Simulation summary

At the DFT (r2SCAN) level, a Zn atom (bonded to 3 O; to 4 O without the defect; 3.30 Å from the defect) at interstitial H (charge -1; as H on metal; nearest metals Ga at 1.7 Å, Zn at 1.8 Å, Zn at 2.1 Å, Zn at 3.3 Å and Ga at 3.7 Å) in amorphous InGaZnO4 of low density (5.53 g/cm³) (remark: such values missed their lab check; a learned potential made the glass; usually not the lowest form at this charge; includes a lasting rearrangement of the glass) shows a ⁶⁷Zn C_Q of 51.1 MHz and an asymmetry parameter of the nuclear quadrupole interaction of 0.12.